{"compound": "tetragonal SrRbI2Br", "space_group": "P4/mmm, No. 123", "method": "r2SCAN shifted to the HSE06 gap + spin-orbit coupling", "refractive index at 589 nm (across c)": 1.78, "refractive index at 589 nm (along c)": 1.76}
{"compound": "rhombohedral Sb3AsTe3", "space_group": "R-3m, No. 166", "method": "r2SCAN+rVV10", "elastic constant (C11) [GPa]": 86.1, "elastic constant (C12) [GPa]": 24.9, "elastic constant (C13) [GPa]": 22.8, "elastic constant (C33) [GPa]": 38.1, "elastic constant (C44) [GPa]": 24.0, "elastic constant (C14) [GPa]": -12.7}
{"compound": "tetragonal Au4AgBa2Si3", "space_group": "P-4m2, No. 115", "method": "DFT-r2SCAN", "remark": "metallic, and in good metals electrons carry most of the heat", "bulk over shear modulus": 3.32, "longitudinal sound speed [km/s]": 3.53, "transverse sound speed [km/s]": 1.63, "mean sound speed [km/s]": 1.84, "Debye temperature [K]": 196, "minimum lattice thermal conductivity [W/(m K)]": 0.48}
{"compound": "monoclinic FeMg3Si2O8", "space_group": "P21/c, No. 14", "method": "r2SCAN+U", "elastic constant (C44) [GPa]": 65.2, "elastic constant (C55) [GPa]": 68.4, "elastic constant (C66) [GPa]": 79.4, "elastic constant (C15) [GPa]": 0.9, "elastic constant (C25) [GPa]": -2.5, "elastic constant (C35) [GPa]": -3.4}
{"compound": "tetragonal ordered Ta2Ge0.5Si0.5", "space_group": "P4/mcc, No. 124", "method": "DFT-r2SCAN", "elastic constant (C11) [GPa]": 341, "elastic constant (C12) [GPa]": 170, "elastic constant (C13) [GPa]": 160, "elastic constant (C33) [GPa]": 330, "elastic constant (C44) [GPa]": 135, "elastic constant (C66) [GPa]": 128}
{"compound": "monoclinic Fe2MgCuBa2F14", "space_group": "C2/c, No. 15", "method": "r2SCAN+U", "quadrupole coupling size (Cu) [MHz]": 122, "highest NQR line (Cu) [MHz]": 63.5, "field gradient Vzz (Mg) [×10²¹ V/m²]": 1.25, "field gradient's asymmetry (Mg)": 0.31, "quadrupole coupling size (Mg) [MHz]": 6.04, "highest NQR line (Mg) [MHz]": 1.78}
{"compound": "rhombohedral Pt2IrBa6", "space_group": "R-3, No. 148", "method": "DFT-r2SCAN", "theoretical band gap with spin-orbit coupling [eV]": 0.00}
{"compound": "monoclinic CaH2P2O7", "space_group": "C2/c, No. 15", "measured": "CaH2P2O7 (phase not stated): refractive index 1.578 (at 589 nm, in the basal plane)", "method": "r2SCAN shifted to the HSE06 gap", "refractive index at long wavelengths": 1.55, "electronic permittivity": 2.40, "refractive index at 589 nm": 1.56, "birefringence at long wavelengths": 0.068, "birefringence at 589 nm": 0.070, "Abbe number": 83}
{"compound": "triclinic GaIF", "space_group": "P-1, No. 2", "method": "r2SCAN+rVV10", "electron effective mass [electron masses]": 0.43}
{"compound": "BaRhZn4", "space_group": "Pmma", "method": "DFT-r2SCAN", "theoretical band gap [eV]": 0.00}
{"compound": "tetragonal SnGa3Pt4Sr2", "space_group": "P-4m2, No. 115", "method": "DFT-r2SCAN", "width of hyperbolic range [eV]": 0.00, "mean interband ε2 from 800 to 2500 nm": 41}
{"compound": "orthorhombic AlInRb2Se4", "space_group": "Fddd, No. 70", "method": "r2SCAN+rVV10", "field gradient Vzz (Se) [×10²¹ V/m²]": -18.4, "field gradient's asymmetry (Se)": 0.52}
{"compound": "cubic InAuZr", "space_group": "F-43m, No. 216", "method": "r2SCAN shifted to the HSE06 gap", "direct absorption at 589 nm [per μm]": 51, "efficiency of an ideal solar cell 0.5 μm thick by direct absorption [%]": 19.3}
{"compound": "Hf2V4Si3C3", "space_group": "C2/c", "method": "DFT-r2SCAN", "electrons per atom (filled shells, Hf 5d)": 3.1, "electrons per atom (filled shells, V 3d)": 3.9, "band centre from the Fermi level (filled shells, V 3d) [eV]": -2.77, "electrons per atom (filled shells, Si 3p)": 2.9, "electrons per atom (filled shells, C 2p)": 3.3, "band centre from the Fermi level (filled shells, C 2p) [eV]": -4.37}
{"compound": "tetragonal Sr2SbAs2", "space_group": "P4/mbm, No. 127", "method": "r2SCAN+rVV10", "unscreened plasma energy of free electrons [eV]": 2.92, "least unscreened plasma energy over polarisations [eV]": 2.48, "lowest plasmon [eV]": 1.52, "width of clear window above plasmon [eV]": 0.00, "plasmonic quality −ε1/ε2 at 633 nm": 0.15, "sunlight absorbed by an opaque piece [%]": 45}
{"compound": "orthorhombic Cu3Er2RbS5", "space_group": "Cmcm, No. 63", "method": "DFT-r2SCAN", "bulk modulus [GPa]": 62}
{"compound": "triclinic C2H20CuLi2N6O22P6", "space_group": "P-1, No. 2", "method": "r2SCAN+rVV10", "theoretical least direct gap [eV]": 1.31}
{"compound": "hexagonal CaS", "space_group": "P63/mmc, No. 194", "method": "DFT-r2SCAN", "mean Bader basin volume (Ca) [Å³]": 13.4, "mean Bader basin volume (S) [Å³]": 33.4}
{"compound": "α-SnPbF4", "space_group": "P4/nmm, No. 129", "method": "r2SCAN+rVV10", "hole mass (in the ab plane) [m_e]": 1.9, "hole mass (along c) [m_e]": 18}
{"compound": "tetragonal La2BaSb2", "space_group": "P4/mbm, No. 127", "method": "r2SCAN+rVV10", "volume [Å³ per atom]": 34.9}
{"compound": "tetragonal AlPd6Te", "space_group": "P4/mmm, No. 123", "method": "DFT-r2SCAN", "states at the Fermi level [per eV per atom]": 0.46}
{"compound": "LaYbSe3", "space_group": "Cmcm", "method": "r2SCAN+rVV10", "nearest neighbours (Yb–Se) [Å]": 2.73, "nearest neighbours (La–Se) [Å]": 2.97}
{"compound": "Pd14AgSe", "space_group": "Amm2", "method": "DFT-r2SCAN", "field gradient Vzz (Ag) [×10²¹ V/m²]": 6.12, "field gradient's asymmetry (Ag)": 0.04, "field gradient Vzz (Se) [×10²¹ V/m²]": -3.42, "field gradient's asymmetry (Se)": 0.63}
{"compound": "rhombohedral PuTl3Rb3Br8", "space_group": "R-3m, No. 166", "method": "r2SCAN+rVV10", "nearest neighbours (Pu–Br) [Å]": 3.02, "nearest neighbours (Tl–Br) [Å]": 3.32, "nearest neighbours (Rb–Br) [Å]": 3.38}